α-cristobalite SiO2(101) with 4.9 single silanols per nm², surface O atom (bonded to Si, and to Sn of the adsorbate; 0.4 Å below the adsorbate-free surface's top heavy atom) beside the adsorbed product of the step O-Sn(NMe2)3* + H → O-Sn(NMe2)2(NMeCH2)* + H2 (earlier: Sn(NMe2)4 binds at O-H and loses NMe2 as HNMe2), coverage 0.61 per nm² / r2SCAN ΔSCF on r2SCAN+rVV10 geometries (remark: its lab check passed, but had no case like this; the product may have lower forms) / O 1s binding energy (referenced to the vacuum level of the adsorbate-free surface, calibrated to one measured line) 537.07 eV / ΔE_B(O 1s) relative to the substrate line -0.91 eV / O 1s initial-state shift vs. the substrate line -0.29 eV / O 1s XPS shift due to final-state effects, measured from the substrate's own peak -0.62 eV
an isolated pair of neutral Y and Lu atoms, lowest electronic state found, positive if the Lu end is positive / scalar-relativistic r2SCAN / dipole moment with the atoms 2.4 Å apart -0.76 D / dipole moment with the atoms 2.6 Å apart -0.63 D